Calculated properties

Q: What does r²SCAN+U give for NbCeRa2O6 (C2/m)?
A: The magnetic moment is 0.10 μB per atom.

Task: estimate the r2SCAN result for Co2ZnSi (Fm-3m).
Answer: magnetic moment 0.00 μB per atom

Q: What does HSE06 give for PrHF10B2 (P2_1/m) (remark: 4f levels left out)?
A: The calculated band gap is 9.98 eV.

Q: What does r²SCAN+rVV10 give for SnGeS2 (Pmc2_1)?
A: The bulk modulus is 33 GPa.

Task: estimate the r²SCAN+rVV10 result for RbAsSe2 (C2/c).
Answer: elastic constant (C44) 5.5 GPa, elastic constant (C55) 8.2 GPa, elastic constant (C66) 3.1 GPa, elastic constant (C15) 1.0 GPa, elastic constant (C25) 0.8 GPa and elastic constant (C35) 0.0 GPa

Task: estimate the r2SCAN result for TmCoSi2 (Cmcm).
Answer: mean Bader basin volume (Tm) 14.6 Å³, mean Bader basin volume (Co) 14.7 Å³ and mean Bader basin volume (Si) 16.6 Å³

Task: estimate the HSE06 result for TiRhCa2O6 (P2_1/c).
Answer: calculated band gap 1.08 eV

Task: estimate the r2SCAN result for Rh8Y3Sb4 (Fm-3m).
Answer: formation energy -0.78 eV per atom

Q: What does HSE06 give for TlCeMgBr6 (P-31c)?
A: The calculated band gap is 4.50 eV.

Task: estimate the r²SCAN+rVV10 result for 119Sn Mössbauer spectroscopy of Sn4SI6 (C2/m).
Answer: mean isomer shift against CaSnO3 or SnO2 3.81 mm/s

Q: What does r2SCAN give for orthorhombic Er5Si4?
A: The colour CIELAB (L*) is 75, the colour CIELAB (a*) is -2, the colour CIELAB (b*) is 6 and the colour CIELAB (C*) is 6.

Task: estimate the r²SCAN+U+rVV10 result for Cs2InTiI6 (C2/m).
Answer: electron density of states mass 3.8 m_e, effective density of conduction states at 300 K 1.8e+20 per cm³, distance to the next conduction band of its spin 0.16 eV, hole mass 0.67 m_e, hole density of states mass 1.4 m_e and effective density of valence states at 300 K 4.3e+19 per cm³